Q: What does rVV10 give for GeSc2Te4 (space group R3m)?
A: The ΔHf is -0.8 eV per atom.